DFT results

[DFT (r2SCAN)] tricobalt carbide (Co₃C) [No. 62], P at infinite dilution: heat of solution of P = -0.97 eV, heat of solution of P at saturation = 0.39 eV, change of volume by one atom of P = 7.1 Å³
[DFT (r2SCAN)] NiCoSi₄ [No. 166], P at infinite dilution: heat of solution of P = 0.05 eV, heat of solution of P at saturation = 0.52 eV, change of volume by one atom of P = -0.7 Å³
[DFT (r2SCAN)] Fe3Co7 [C2/m], dilute P solute: heat of solution of P = -0.50 eV, heat of solution of P at saturation = 0.87 eV, change of volume by one atom of P = -1.3 Å³
[DFT (r2SCAN)] NiMgSi₂ [No. 11], P at infinite dilution: heat of solution of P = -0.80 eV, heat of solution of P at saturation = 0.85 eV, change of volume by one atom of P = -2.8 Å³
[DFT (r2SCAN)] C49 titanium disilicide, P at infinite dilution: heat of solution of P = -0.13 eV, heat of solution of P at saturation = 0.91 eV, change of volume by one atom of P = -1.1 Å³, excess of the heat at saturation over that from the element = 1.04 eV
[DFT (r2SCAN)] Ti₄C₃ [No. 12], P at infinite dilution: heat of solution of P = -1.52 eV, heat of solution of P at saturation = 1.52 eV, change of volume by one atom of P = 10.7 Å³
[DFT (r2SCAN)] ordered TiGe₁.₅Si₀.₅ [No. 20], P at infinite dilution: heat of solution of P = -0.71 eV, heat of solution of P at saturation = 0.59 eV, change of volume by one atom of P = -1.1 Å³
[DFT (r2SCAN)] AgLaNaSi₃ [No. 69], P at infinite dilution: heat of solution of P = -0.83 eV, heat of solution of P at saturation = 0.73 eV, change of volume by one atom of P = -3.7 Å³, excess of the heat at saturation over that from the element = 1.56 eV
[DFT (r2SCAN)] NbHfC [No. 31], P at infinite dilution: heat of solution of P = -1.23 eV, heat of solution of P at saturation = 1.72 eV, change of volume by one atom of P = 11.0 Å³
[DFT (r2SCAN)] HfGe [No. 62], P at infinite dilution: heat of solution of P = -0.59 eV, heat of solution of P at saturation = 0.95 eV, change of volume by one atom of P = -2.5 Å³, excess of the heat at saturation over that from the element = 1.54 eV
[DFT (r2SCAN)] iron monosilicide (FeSi) [No. 221], P at infinite dilution: heat of solution of P = 0.91 eV, heat of solution of P at saturation = 1.65 eV, change of volume by one atom of P = 1.2 Å³
[DFT (r2SCAN)] CoNi3Si8 [Pm-3m], dilute P solute: heat of solution of P = 0.54 eV, heat of solution of P at saturation = 0.87 eV, change of volume by one atom of P = 1.7 Å³